First-principles data

Formula & System & Method & Remark & ⁶⁹Ga principal hyperfine coupling constant (smallest in magnitude) [MHz] & Middle principal value of A(⁶⁹Ga) by magnitude [MHz] & ⁶⁹Ga principal hyperfine coupling constant (largest in magnitude) [MHz] \\
\hline
wurtzite gallium mononitride & Be(Ga)-Mn(Ga), charge +1, spin 1, about Cs symmetry, nucleus: Ga with 4 N at 1.93 to 2.01 Å, 3.2 Å from the atom with the most spin, mean of 2 alike & HSE & the isotropic part lacks core polarization & 20.0 & 20.2 & 25.7 \\